formula; case; method; mean length of the stretching bonds [Å]
α-quartz SiO2(0001) covered with geminal silanols at a density of 9.7 nm⁻²; "band of the O-H stretch of hydrogen-bonded OH bonded to Si (the lower in wavenumber of 2 such; 2 modes per cell) at the reacting site before the step O-H* + SiMe3(NMe2) → O-SiMe3* + HNMe2, 1.4 nm² cell"; DFT-PBEsol; 1.000